Simulation summary

the reaction Ru(C6H6)(tmm)* → Ru(CH2C(CH)CH2)(C6H6)* + H* on Ru(0001) precovered with 12.6 O per nm², 1.59 nm² cell, tmm: trimethylenemethane; harmonic transition-state theory on RPBE//rev-vdW-DF2 (remark: the barrier may be too low, as DFT didn't follow the whole path); base-10 logarithm of the per-site reverse rate constant in s⁻¹ at 300 °C and unit coverages: 13.1
Si(111):Cl, reaction P(SiH3)3(g) + Cl* → P(SiH3)2* + SiH3Cl(g) (exchange with a surface group; the two bonds swap partners) at a surface Si atom, in-plane supercell area of 1.15 nm²; r2SCAN+rVV10; saddle-point distance R(P···Si) of the bond formed in the reaction: 2.43 Å; saddle-point distance R(Si···Cl) of the bond formed in the reaction: 2.37 Å; TS bond length of the scissile P-Si bond: 2.39 Å; TS bond length of the scissile Si-Cl bond: 3.72 Å
isolated neutral P–V diatomic system, for the lowest-energy unrestricted determinant found; scalar-relativistic MP2 (remark: less sure, as one determinant describes the pair poorly; unlike r2SCAN's); N<sub>α</sub> − N<sub>β</sub> at R = 1.1 Å: 2
amorphous InGaZnO4 of low density (4.75 g/cm³), O atom (bonded to 2 Ga and 1 Zn; 3.42 Å from the defect) at interstitial H (charge -1; as H on metal; nearest metals Ga at 1.6 Å, Zn at 2.1 Å, Ga at 3.2 Å, Zn at 3.4 Å and In at 3.7 Å); r²SCAN (remark: not checked against measurements; a learned potential made the glass; usually not the lowest form at this charge; without the cell's charged background, about 0.2 eV higher per unit of positive charge; with the core hole its sign may differ); ΔE<sub>B</sub>(O 1s, initial state) with respect to the pristine-film O average: -0.85 eV; O 1s BE shift (initial state only, same atom, defective minus pristine): -0.09 eV
gaseous YCl2Br, name: bromodichloroyttrium; binary-encounter-Bethe (BEB) theory on Hartree-Fock orbitals with an ωB97M-V threshold (remark: not checked against measurements; Hartree-Fock's electronic state may differ from DFT's); total cross section for ionization by electron impact at 100 eV: 13.2 Å²; total cross section for ionization by electron impact at 200 eV: 10.1 Å²; total cross section for ionization by electron impact at 500 eV: 5.79 Å²; total cross section for ionization by electron impact at 1000 eV: 3.47 Å²
the gas-phase dissociative electron attachment e⁻ + InFI → InF⁻ + I; ωB97M-V//ωB97X-D3(BJ) (remark: not checked against measurements); thermochemical threshold E<sub>th</sub>(0 K): 0.47 eV
pristine (111) facet of Au, ordered monolayer of the carboxylic acid C13H26O2 (R-COOH → RCOO* + ½ H2, R = dodecyl), surface density 4.58 molecules per nm², 1 in each cell; optB88-vdW on rev-vdW-DF2 geometries (remark: this kind of calculation missed its lab check; such changes were mostly too negative; noisy by about 0.05 eV; without the herringbone reconstruction); work function difference (coated minus uncoated): -0.83 eV
bare Mo(110), F atom (bonded to Si) of intact adsorbed SiF4, coverage 0.89 per nm²; PBEsol ΔSCF on r2SCAN+rVV10 geometries (remark: its lab check passed, but had no case like this; at best metastable, as a reacted form is lower); binding energy E<sub>b</sub> of the fluorine 1s level with respect to the Fermi energy after calibration to one experimental line: 685.86 eV